DFT results

crystal  symmetry  case  theory  remark  result
Ta2MnRu  P4/mmm, no. 123  (110) surface, 8.7 Å film  PBEsol  -  density of states within about 0.2 eV of the Fermi level 0.683 states/eV per atom; largest spin moment on one atom 0.000 μB
Ca4PdAu2Ag  R-3m, no. 166  -  HSE06  -  density of states within about 0.2 eV of the Fermi level 0.533 states/eV per atom
LaPtAs  I4_1md, no. 109  (110) surface, 4.5 Å film  r²SCAN+SOC  -  density of states within about 0.2 eV of the Fermi level 0.539 states/eV per atom
BaAgCuSb2  P4/nmm, no. 129  (100) surface, 9.4 Å film  HISS  -  density of states within about 0.2 eV of the Fermi level 0.380 states/eV per atom
MgY2Rh3  P-3m1, no. 164  (10-10) surface, 8.1 Å film  HISS  -  density of states within about 0.2 eV of the Fermi level 0.317 states/eV per atom
NbRh  -  (001) film, about 11 Å thick  r2SCAN  -  density of states within about 0.2 eV of the Fermi level 0.702 states/eV per atom
Ti2NbIn  P4/mmm, no. 123  (110) surface, 7.1 Å film  PBEsol  -  density of states within about 0.2 eV of the Fermi level 1.244 states/eV per atom
TiTa  P4/nmm  -  SG4  -  density of states within about 0.2 eV of the Fermi level 1.808 states/eV per atom; mean Fermi velocity 3.348 10⁵ m/s
AgCu7  I4/mmm  (100) surface, 5.5 Å film  HSE06  -  density of states within about 0.2 eV of the Fermi level 0.247 states/eV per atom
Y2ScGe2  P4/mbm, no. 127  (101) surface, 9.1 Å film  r2SCAN  -  density of states within about 0.2 eV of the Fermi level 0.722 states/eV per atom
TiMnFePt  F-43m, no. 216  (110) surface, 4.2 Å film  PBEsol  doubtful  density of states within about 0.2 eV of the Fermi level 1.099 states/eV per atom; spin polarisation near the Fermi level 19.94 %; largest spin moment on one atom 3.300 μB
Nb4N5  I4/m, no. 87  (100) surface, 13.7 Å film  HSE06  -  density of states within about 0.2 eV of the Fermi level 0.230 states/eV per atom
RuGeSi  P4/nmm, no. 129  (001) surface, 10.7 Å film  r2SCAN  doubtful  density of states within about 0.2 eV of the Fermi level 0.303 states/eV per atom
FeZn2  I4/mmm  -  rMS-RPBEl  -  density of states within about 0.2 eV of the Fermi level 0.369 states/eV per atom; mean Fermi velocity 6.136 10⁵ m/s; spin polarisation near the Fermi level -18.06 %; largest spin moment on one atom 2.581 μB
Ta5Pt  Cmmm, no. 65  (010) surface, 20.2 Å film  HSE06  -  density of states within about 0.2 eV of the Fermi level 0.726 states/eV per atom
RhPdAs  P-62m, no. 189  (10-10) surface, 11.1 Å film  r²SCAN+D3(BJ)  -  density of states within about 0.2 eV of the Fermi level 0.377 states/eV per atom